Calculated properties

compound & system & theory & shortest bond between an Rh atom of the adsorbate and an Rh atom of the surface [Å] & nearest-neighbour C_ads–Rh_surf distance [Å] & largest C-C bond length inside the adsorbate [Å] & max. Rh-O bond length (adsorbate) [Å] & max. C-O bond length (adsorbate) [Å] & max. Rh-C bond length (adsorbate) [Å] \\
\hline
Rh(acac)(CO)2 adsorbed on Rh(111) precovered with 5.1 H per nm² & 1.57 nm² cell, acac: acetylacetonate & rev-vdW-DF2 & 2.53 & 1.94 & 1.50 & 2.13 & 1.27 & 2.04 \\